Simulation summary

Crystal & System & Functional & Remark & TS energy shift, covered minus clean surface, gas-referenced [eV] \\
\hline
elementary step H$_2$O(ad) → OH(ad) + H(ad) on acac-modified Ru(10$\bar{1}$5) (ligand density 1.8 nm⁻²) & 1.69 nm² cell, acac: acetylacetonate & optB88-vdW//rev-vdW-DF2 & the same calculation in rev-vdW-DF2 missed its lab check on clean surfaces' barriers; the barrier may be far too high, as the path may not begin at the reactant's lowest pose; the clean surface's cell may differ in width & 0.19 \\
reaction Rh(C2H4)2(Cp)* → Rh(C2H4)(Cp)* + C2H4* on Rh(111) precovered with 1.9 (Cp) per nm² & 1.57 nm² cell & RPBE//rev-vdW-DF2 & only an estimate, as no saddle converged & 0.15 \\
MoCl$_5$* → MoCl$_4$* + Cl* on Mo(110) with 8.0 × 10¹⁴ Cl atoms/cm² present beforehand & 1.12 nm² cell & rev-vdW-DF2 & this method missed its lab check on clean surfaces' barriers; the barrier may be too high, as the path starts above the reactants' lowest state; the layer rearranges into a higher form than its reference, and a lower one may exist; the barrier may be too low, as DFT didn't follow the whole path; the clean surface's value is doubtful; it binds differently on the clean surface & 5.78 \\
reaction Al(C2H5)3* → Al(C2H5)2* + C2H5* on Al-terminated θ-CuAl2(001) precovered with 2.2 dmap per nm² & 1.83 nm² cell, dmap: 1-dimethylamino-2-propoxide & RPBE//rev-vdW-DF2 & the layer rearranges into a higher form than its reference, and a lower one may exist; it binds differently on the clean surface; the clean surface's cell may differ in width & 0.99 \\
reaction Ir(acac)3* → Ir(CH3C(O)CC(CH3)O)(acac)2* + H* on Ir(111) precovered with 23.6 B per nm² & 1.61 nm² cell, acac: acetylacetonate & r2SCAN+rVV10//rev-vdW-DF2 & the same calculation in rev-vdW-DF2 missed its lab check on clean surfaces' barriers; the search may have missed a lower arrangement of the layer; the clean surface's cell may differ in width & 2.29 \\